[DFT (r2SCAN)] CaY6S8 in Fm-3m: bulk modulus = 84 GPa
[r2SCAN+rVV10] Cs2YbCl4 in I4/mmm: bulk modulus = 22 GPa
[r2SCAN+U] Zn2CoF6 in C2/c: bulk modulus = 70 GPa
[r2SCAN+rVV10] BaAg2BiAs in P4/nmm: bulk modulus = 60 GPa
[r2SCAN+rVV10] CsAgBr2 in P4/nmm: bulk modulus = 20 GPa
[DFT (r2SCAN)] CaAl2O(BO3)2 in R32: bulk modulus = 101 GPa
[DFT (r2SCAN)] La2Ga in Pnma: bulk modulus = 42 GPa
[DFT (r2SCAN)] La4Al3Si in Pmm2: bulk modulus = 49 GPa